DFT results

| Compound | Space group | System | Functional | Remark | Result | observed |
|---|---|---|---|---|---|---|
| amorphous SiO₂ with 4.1 OH/nm² | - | reaction O-H* + Ir(acac)3 → O-Ir(acac)2* + Hacac (Ir(acac)3 = tris(acetylacetonato)iridium) at a full inhibitor layer of (dimethylamino)trimethylsilane (bound by SiMe3(NMe2) + H* → SiC3H9* + C2H7N; 2.8 per nm²), less one molecule per cell,, supercell area 1.45 nm², p_gas = 10 Pa | transition-state theory on ωB97M-V//r2SCAN+rVV10 | not checked against measurements; from a constrained structure, not a true saddle; one patch of a glass that a learned potential made; the slab has a lower form; the top may be a constrained point on the way into the layer; with estimated vibrations | Arrhenius activation energy referenced to the adsorbed state at 250 °C 1.77 eV; log10(k/s⁻¹) from the adsorbed state at 250 °C -6.5; log kb (base 10, backward reaction, s⁻¹) at 250 °C 5.0; log10 of the reactive sticking probability at 250 °C -17.6 | - |
| amorphous indium gallium oxide with an atomic In:Ga ratio of 1:1 | - | In atom (with a share of the trapped electrons; neighbours O at 2.12, 2.31, 2.34, 2.37 and 2.48 Å; nearest metal In at 2.98 Å; 1.89 Å from the defect) at an O vacancy (charge 0; the missing O was bonded to 3 In; nearest metals In at 1.7 Å, In at 1.9 Å, In at 2.6 Å, Ga at 3.4 Å and Ga at 3.5 Å) | DFT (r2SCAN) | not checked against measurements; a learned potential made the glass; with the core hole its sign may differ | initial-state contribution to the In 1s binding energy shift from the average over In atoms in the defect-free film 0.48 eV; initial-state In 1s core-level binding energy shift relative to the same atom in the defect-free structure 0.37 eV | - |
| bare Cu(111) slab | - | F atom (bonded to C; F-C 1.36 Å; one of 4 alike) of intact adsorbed hexafluorobutadiene, adsorbed at a surface density of 1.14 × 10¹⁴ per cm² | r2SCAN ΔSCF on r2SCAN+rVV10 geometries | its lab check passed, but had no case like this | Fermi-referenced F 1s XPS binding energy calibrated to a single measured peak 685.80 eV | - |
| a regular Zn-O bond near the interface of amorphous Al2O3 on amorphous InGa3Zn2O8 | - | 0.5 Å into the amorphous InGa3Zn2O8 from interface 2, total charge 0, reaction: among the atoms of Zn-O + H2O, a step that breaks O-Al, Al-O and O-H and forms In-O, O-Al and O-H | r2SCAN+rVV10 | one path at one site in one model; not checked against measurements | EIS relative to neutral site + H₂O(g) -0.25 eV; final-state energy, EFS, with the bare neutral site and H₂O in the gas phase as the energy zero -0.03 eV | - |
| adsorbate-free Ru(0001) surface | - | ordered monolayer of the phosphonic acid C2H7O3P (R-PO(OH)2 → RPO3H* + ½ H2, R = ethyl) | BEEF-vdW on rev-vdW-DF2 geometries | not checked against measurements; a small difference, which magnifies errors | grafting energy per additional molecule between grafting densities of 3.17 and 3.97 nm⁻² (negative = favourable) -1.6 eV; grafting energy per additional molecule between grafting densities of 3.97 and 4.54 nm⁻² (negative = favourable) -1.4 eV | - |
| polar o-ZrO₂ with 6.25% of the cations replaced by Sc and 1.56% of the O sites left vacant as compensation | - | (111) layer, +3% biaxial strain, one quasi-random Zr₃₀Sc₂O₆₃ structure, lowest polarization-inversion path found with no constraint on the path, 32 formula units | HSE06 on r2SCAN+rVV10 geometries | not checked against measurements; the polar phase is strongly distorted; its saddle is one of uniform reversal | energy barrier for polarization reversal 13.6 meV per formula unit | - |
| amorphous Al2O3 with 7.2 OH per nm² | - | band of the Al-O stretch of OH bonded to Al (the highest in wavenumber of 3 such; one mode per cell), 1.1 nm² cell | r2SCAN+rVV10 | such values missed their lab check in r2SCAN+rVV10; one small patch, and a learned potential made the glass | harm. freq. 823 cm⁻¹ | - |
| Zn and Hf co-doped wurtzite GaN (8.33% and 8.33% of cation sites, respectively) | - | zero stress, one Ga₄₀Zn₄Hf₄N₄₈ special quasirandom structure (SQS) | r2SCAN+rVV10 | - | Q_Bader(Ga), mean 1.66 e; Q_Bader(Zn), mean 1.12 e; Q_Bader(Hf), mean 2.33 e; Q_Bader(N), mean -1.67 e | - |
| B-Nb2O5 | C2/c | interstitial Ti | r2SCAN with HSE06 band edges | a lower state may be missing; a further charge may be stable | max. stable charge state q 4 e; lowest stable charge state q 1 e | - |
| free-standing rutile (P42/mnm) TiO₂(101) slab with 6 cation layers | - | 2×1 supercell, 3 H₂O adsorbed on each surface per 50 Å² cell | LDA on r2SCAN+rVV10 geometries | not checked against measurements; these methods wrongly put other TiO2 phases below rutile | ΔE vs. bulk rutile (P42/mnm) + free H₂O at 0 K -76.6 meV per cation | - |
| wurtzite GaN with Y on 33.3% of the cation sites | - | (0001) film at 0% biaxial strain, one quasi-random Ga32Y16N48 cell | DFT (PBEsol) | the same calculation in r2SCAN+rVV10 missed its lab check | εxx^∞ (x ⊥ c) 6.57; high-frequency dielectric constant parallel to the c axis 6.65 | - |
| unsupported 8-cation-layer (011) slab cleaved from ferroelectric o-HfO₂ (Pca21) | - | polar c axis, coverage of 1 NH₃ per 37 Å² on each face | PBEsol on r2SCAN+rVV10 geometries | not checked against measurements; it may have no barrier to the lower form; sensitive to the arrangement of H; only metastable | vacuum level difference between the polar faces (positive minus negative) -2.21 eV | - |
| electron-attachment-induced fragmentation of vapor-phase TiCl₂(NH₂) into TiCl(NH₂)⁻ and neutral Cl | - | - | ωB97M-V//ωB97X-D3(BJ) | not checked against measurements | thermochemical threshold at 0 K 3.90 eV | - |
| amorphous InGaZnO₄ | - | O atom (bonded to 1 In and 2 Ga; 3.11 Å from the defect) (the lower in shift of 2 such) at an O vacancy holding one H (charge -1; as H on metal; the missing O was bonded to 3 In and 1 Zn; nearest metals Zn at 1.6 Å, In at 1.9 Å, In at 2.4 Å, In at 2.4 Å and Ga at 3.5 Å) | DFT (r2SCAN) | not checked against measurements; a learned potential made the glass; metals trap two of the electrons, and in HSE06 such forms are almost never as stable as charge +1; without the cell's charged background, about 0.2 eV higher per unit of positive charge; with the core hole its sign may differ | initial-state contribution to the O 1s binding energy shift from the average over O atoms in the defect-free film 0.00 eV; initial-state O 1s core-level binding energy shift relative to the same atom in the defect-free structure 0.12 eV | - |
| In in place of one Rh atom 3.3 Å below the Si-terminated MnP-type RhSi(011) surface | - | axes b < a < c | r2SCAN+rVV10 on rescaled rev-vdW-DF2 geometries | the same calculation in rev-vdW-DF2 missed its lab check on pure metals; a whole plane shifted sideways, so it may depend on the slab's size | substitutional impurity formation energy (μ_In set by gaseous InH₃ minus 3/2 H₂, μ_Rh by bulk solid Rh) 0.64 eV | - |
| Cl–Si(100)(2×1) with one Si–Cl bond per dimer atom | - | N atom (bonded to 2 Si of the surface) of reacted NF3 (split into N (on Si) and 3 × F (on Si)), adsorbed at a surface density of 0.85 × 10¹⁴ per cm² | HSE06 ΔSCF on r2SCAN+rVV10 geometries | not checked against measurements; other products may be lower | shift in N 1s core ionisation energy relative to nitrogen attached to 3 F in NF₃ gas -13.22 eV | - |
| elementary step SiBrCl₂* → SiCl₂* + Br* on the Si-terminated (210) surface of TiSi (cell with b < c < a) | - | - | rev-vdW-DF2 | - | length of the breaking Si-Br bond in the transition state 3.01 angstrom; magnitude of the imaginary frequency at the transition state in the rigid-slab approximation 74 cm⁻¹; q_Bader(ads) at the TS -0.86 e; ZPVE correction to the forward barrier height -0.01 eV | - |
| aqueous conversion of [In(C6H5O2)(H2O)5]²⁺ (octahedral, singlet, ligand bound by 1 phenolic O, protonated at phenolic O) to [In(C6H5O2)(H2O)6]²⁺ (pentagonal bipyramidal, singlet, ligand bound by 1 phenolic O, protonated at phenolic O) | - | balanced by liquid water; ligand, in any protonation state: catecholate | r2SCAN-D4/SMD//B3LYP-D4 with no outer waters | not checked against measurements | Gibbs energy change under standard-state conditions at 25 °C 17.4 kJ/mol | - |
| Al₃Sc | Pm-3m | antisite mixing between the sublattices, S_LRO = 0.00, versus 1 for the ordered crystal and 0 for random site occupancy | DFT (PBEsol) | the lattice partly rebuilt itself on relaxing; a cell changed shape, which a film might not allow | g(EF), electronic density of states per atom at the Fermi level 0.56 states/(eV atom); energy per atom relative to the perfect crystal 0.260 eV/atom | - |
| free pair of neutral neon and ruthenium atoms | - | lowest state found, impact parameter b = 0, vs. Ecm | scalar-relativistic ωB97M-V | not checked against measurements | apsis of the collision at 1 eV 2.048 angstrom; apsis of the collision at 3 eV 1.740 angstrom; apsis of the collision at 10 eV 1.446 angstrom; apsis of the collision at 30 eV 1.191 angstrom; apsis of the collision at 100 eV 0.914 angstrom; apsis of the collision at 300 eV 0.682 angstrom | - |
| free pair of neutral indium and hafnium atoms | - | lowest state found, impact parameter b = 0, vs. Ecm | scalar-relativistic Hartree-Fock | not checked against measurements | apsis of the collision at 300 eV 0.973 angstrom; apsis of the collision at 1000 eV 0.732 angstrom; apsis of the collision at 3000 eV 0.538 angstrom | - |
| gas-phase reaction HfCpCl3 + HOSiH2OSiH2OH → Hf(OSiH2OSiH2OH)Cl3 + CpH | - | second reactant: a molecular model of a pair of neighbouring silanols; surface modeled: silica | ωB97M-V//ωB97X-D3(BJ) | another of the model's groups binds in the highest saddle, which may lie too low | Eckart tunnelling factor κ at 100 °C for the highest TS 2.4; Eckart tunnelling factor κ at 200 °C for the highest TS 1.8; Eckart tunnelling factor κ at 300 °C for the highest TS 1.5; Eckart tunnelling factor κ at 400 °C for the highest TS 1.4 | - |
| Ni₂Si(001) slab | Pnma | outer planes as cut: Si/Ni/Ni/Si at depths of 0.0/0.6/1.3/1.9 Å, axes: 5.0 × 3.7 × 7.0 Å | rev-vdW-DF2 | not checked against measurements | E_vac − EF 5.09 eV | Ni2Si (Pnma): work function 4.79 eV (polycrystal) |
| Mo(OH)Cl* dissociation to MoCl* + OH* on β-Mo₂N(001) (Mo/N termination) | - | - | r2SCAN+rVV10//rev-vdW-DF2 | this method puts whole depositions too far uphill | reaction energy E_rxn, non-interacting separate adsorbates 0.80 eV | - |